Computed values

* cubic iridium (Ir) (space group Fm3̄m), freestanding (111) thin film (t = 1.11 nm), 5 atomic layers thick, top surface covered by an ordered hydrogen overlayer at 7.8 atoms nm⁻², T = 300 K, current ∥ [101̄]: RPBE on rescaled r²SCAN geometries (remark: not checked against measurements) ballistic electrical conductance per unit width with a rigid -0.2 eV shift of the Fermi level 21.4 G₀/nm, ballistic electrical conductance per unit width with a rigid -0.1 eV shift of the Fermi level 22.1 G₀/nm, ballistic electrical conductance per unit width with a rigid +0.1 eV shift of the Fermi level 20.0 G₀/nm, ballistic electrical conductance per unit width with a rigid +0.2 eV shift of the Fermi level 19.8 G₀/nm